RuNi2 (Amm2) by DFT-LDA -> V/N 11.2 Å³ per atom
K4CuAgP2 (C2/m), +1% biaxial strain in the (100) plane by DFT (PBEsol) -> reciprocal of the direction-averaged inverse hole effective mass 1.817 m_e, strain energy 0.558 meV per atom, mean in-plane stress σ∥ (positive = tensile) 0.399 GPa
kesterite Cu2ZnSnSe4 (I-4), -1.2% biaxial strain in the (001) plane by PET-MAD-S 1.6 (machine-learned potential) -> strain energy 1.368 meV per atom, mean in-plane stress σ∥ (positive = tensile) -0.792 GPa
HgAgBrI (P3m1), at 1.5 GPa by PBE+D3(BJ) -> V/N 27.8 Å³ per atom
ZrGeO4 (P2/c) by DFT (PBEsol) -> calculated energy band gap 3.40 eV
SbFeO2F2 (C2/c) by r2SCAN meta-GGA (remark: doubtful) -> reciprocal of the direction-averaged inverse hole effective mass 1.301 m_e
NbMoO4 (C2/m), +2.4% biaxial strain in the (010) plane by DFT (PBEsol) -> mean density of states in a window of roughly ±0.4 eV centred on EF 0.337 states/eV per atom, strain energy 16.02 meV per atom, mean in-plane stress σ∥ (positive = tensile) 9.345 GPa
Hf2TiTaSi4 (Pmm2) by DFT (PBEsol) -> mean density of states in a window of roughly ±0.2 eV centred on EF 0.567 states/eV per atom
orthorhombic SiS2 (Ibam), +1.6% biaxial strain in the (001) plane by r2SCAN+D4 -> static εr 4.8
KBiTi2O6 (P4/mmm), on the lattice of KBiHf2O6 by DFT (PBEsol) -> mean distance to the closest neighbouring atom 2.207 Å, average distance from the Ti site to its 6 nearest neighbors 2.056 Å
Ag2La2Si3O10 (I4/mmm) by DFT (PBEsol) (remark: doubtful: the cell is unstable against strain in DFT) -> elastic modulus C11 314.6 GPa, elastic modulus C12 159.8 GPa, elastic modulus C13 114.5 GPa, elastic modulus C33 215.7 GPa, elastic modulus C44 -65.46 GPa
GeSnBr2I2 (R3m) by DFT-LDA -> average electron effective mass 0.33 m_e